{"compound": "amorphous HfO2 surface with an OH density of 6.7 nm⁻²", "system": "reaction O-H* + Hf(NMe2)4 → O-Hf(NMe2)3* + HNMe2 (Hf(NMe2)4 = tetrakis(dimethylamido)hafnium) at a full inhibitor layer of pinacolborane (bound by HBpin + H* → BC6H12O2* + H2; 3.3 per nm²), 1.19 nm² supercell, gas pressure 10 Pa", "method": "transition-state theory on r²SCAN+rVV10", "remark": "not checked against measurements; from a constrained structure, not a true saddle; one patch of a glass that a learned potential made; with estimated vibrations", "log10(A / s⁻¹) for the reaction from the adsorbed state at 250 °C": 9.9, "log10 of the rate constant from the adsorbed state in s⁻¹ at 250 °C": -50.9}
{"compound": "amorphous SiO2 with 4.1 OH per nm²", "system": "reaction O-H* + Cu(hfac)2 → O-Cu(hfac)* + Hhfac (Cu(hfac)2 = bis(hexafluoroacetylacetonato)copper) at a full inhibitor layer of (dimethylamino)trimethylsilane (bound by SiMe3(NMe2) + H* → SiC3H9* + C2H7N; 2.8 per nm²), 1.45 nm² cell", "method": "rev-vdW-DF2//r²SCAN+rVV10", "remark": "not checked against measurements; one patch of a glass that a learned potential made; the slab has a lower form", "TS energy relative to separated reactants [eV]": 1.63, "change in transition-state energy on inhibition, inhibited minus uninhibited, most favourable site on each surface [eV]": 1.80, "ΔE_r for forming the adsorbed products from the non-interacting reactants [eV]": 1.45, "reaction energy between isolated reactants and isolated products [eV]": 0.85}
{"compound": "bare W(110)", "system": "reaction Hf(MeCp)2Me2 → C14H19Hf* + H* (by C-H scission; Hf(MeCp)2Me2 = dimethylbis(methylcyclopentadienyl)hafnium) at a full inhibitor layer of acetic acid (bound by AcOH → C2H3O2* + ½ H2; 7.4 per nm²), 1.48 nm² cell, gas at 10 Pa", "method": "transition-state theory on optB88-vdW//r²SCAN+rVV10", "remark": "not checked against measurements; from a constrained structure, not a true saddle; the inhibitors move aside, over an unknown barrier; with estimated vibrations", "log10 of the fraction of impinging molecules that react at 250 °C": -47.2}
{"compound": "Cu(111) (clean surface)", "system": "reaction HfCl4 → HfCl3* + Cl* at a full inhibitor layer of octylphosphonic acid (bound by OctPO3H2 → PC8H18O3* + ½ H2; 5.4 per nm²), less one molecule per cell,, surface cell area 1.48 nm²", "method": "r²SCAN+rVV10", "remark": "not checked against measurements; the inhibitors move aside, over an unknown barrier; the reference layer relaxed to a lower form", "ΔE_r for forming the adsorbed products from the non-interacting reactants [eV]": -0.94}
{"compound": "clean TiN (100) facet", "system": "inhibitor layer of benzoic acid (bound by PhCOOH → C7H5O2* + ½ H2), surface cell area 1.78 nm²", "method": "rev-vdW-DF2//r²SCAN+rVV10", "remark": "r2SCAN+rVV10 missed its lab check on layers' densities and losses; its electronic state is in doubt", "reaction energy per molecule for raising the grafting density from 0 to 0.6 nm⁻² [eV]": -2.25}
{"compound": "bare Ru(0001)", "system": "(cyclopentadienyl)tris(dimethylamido)hafnium adsorbed on a full inhibitor layer of (dimethylamino)trimethylsilane (bound by SiMe3(NMe2) → SiC5H14N* + ½ H2; 1.9 per nm²), 1.57 nm² cell", "method": "optB88-vdW//r²SCAN+rVV10", "remark": "not checked against measurements", "E_ads of the molecule (negative = bound) [eV]": -0.93}
{"compound": "amorphous Si3N4 with 4.3 NH2 and 4.3 NH per nm², carrying the product of N-H* + MoO2(acac)2 → N-MoO2(acac)* + Hacac", "system": "reaction MoO2(acac)* + H2 → MoHO(OH)(acac)*, 2.33 nm² cell", "method": "r²SCAN+rVV10", "remark": "its edge-sharing tetrahedra may be unusually reactive; one patch of a glass that a learned potential made; the precursor's own reaction is doubtful; the reference surface relaxed to a lower form; the slab has a lower form", "H-O distance of the bond formed in the reaction, in the product geometry [angstrom]": 0.96, "Mo-H distance of the bond formed in the reaction, in the product geometry [angstrom]": 1.72}
{"compound": "GaN(0001), with OH on three in four of the top Ga atoms and H2O on the rest", "system": "reaction O-H* + Ru(EtCp)2 → O-Ru(EtCp)* + EtCpH (Ru(EtCp)2 = bis(ethylcyclopentadienyl)ruthenium), 1.05 nm² cell", "method": "rev-vdW-DF2//r²SCAN+rVV10", "remark": "r2SCAN+rVV10 missed its lab check on barriers; a lower path may exist; the polar slab has an unscreened field; the slab has a lower form", "activation barrier from the adsorbed state [eV]": 2.41, "TS energy relative to separated reactants [eV]": 1.74}
{"compound": "Co(0001) (clean surface)", "system": "tris(acetylacetonato)ruthenium adsorbed, surface cell area 1.47 nm²", "method": "r²SCAN+rVV10", "remark": "crowded by its periodic images; the adsorbed molecule has a nearly broken bond", "shortest adsorbate–surface Ru–Co distance (Ru of the adsorbate, Co of the surface) [angstrom]": 2.48, "shortest adsorbate–surface C–Co distance (C of the adsorbate, Co of the surface) [angstrom]": 2.03, "shortest adsorbate–surface O–Co distance (O of the adsorbate, Co of the surface) [angstrom]": 1.98, "max. Δd/d_0 of the molecule's Ru-O bonds on adsorption [%]": 74, "Bader net charge of the adsorbate [e]": -1.50}